Simulation summary

Sc$_2$Ni$_3$In$_5$ [Cmc2$_1$] | r2SCAN | cell volume per atom 18.5 Å3/atom
Ca$_2$In$_8$Bi [P4/mmm] | r2SCAN | Im ε$_{inter}$ at ħω = 0.5 eV 128 | Im ε$_{inter}$ at ħω = 0.75 eV 91 | Im ε$_{inter}$ at ħω = 1 eV 65 | Im ε$_{inter}$ at ħω = 1.25 eV 45 | Im ε$_{inter}$ at ħω = 1.5 eV 31 | Im ε$_{inter}$ at ħω = 2 eV 18
Pb$_2$EuI$_6$ [R-3m] | r2SCAN+rVV10 | dE_g/dP 102 meV/GPa | theoretical slope of E$_g$ versus the natural logarithm of volume -1.38 eV | theoretical direct-gap volume deformation potential a$_V$ -1.38 eV | fractional change in magnetic moment per fractional change in volume -0.01 | bulk modulus 13.6 GPa
lanthanum lutetium oxide (LaLuO$_3$) [R-3c] | r2SCAN | magnitude of e²qQ/h at the Lu site 880 MHz | frequency of the uppermost Lu NQR line 189 MHz | zz component of the O electric-field-gradient tensor in its principal axis system 2.82 ×10²¹ V/m² | quadrupole asymmetry parameter for oxygen 0.41 | magnitude of e²qQ/h at the O site 1.74 MHz | frequency of the uppermost O NQR line 0.507 MHz
NaTl$_2$F$_3$ [Immm] | r2SCAN+rVV10 | in-plane electron effective mass 0.23 m0 | n-type DOS effective mass 0.93 m0 | 300 K effective density of conduction-band states N$_C$ 2.2e+19 cm⁻³ | energy separation to the next conduction band 0.71 eV | effective mass of holes 0.59 m0 | in-plane effective mass of holes 0.40 m0
CsAg$_3$Se$_2$ [C2/m] | r2SCAN+rVV10 shifted to the HSE06 gap | n (λ = 589 nm, E nearly ⊥ bc) 2.81 | real part of the refractive index for E ∥ b at 589 nm 2.96 | principal refractive index at 589 nm (axis inclined 10° to c) 3.06
triclinic calcium arsenate fluoride apatite | r2SCAN | C44 36.7 GPa | C55 37.2 GPa | C66 34.3 GPa | C14 -1.0 GPa | C15 0.6 GPa | C16 4.2 GPa
Zr$_2$AgAl [Pmmm] | r2SCAN | shortest Zr–Zr distance 2.87 Å | Ag–Al nearest-neighbor distance 2.90 Å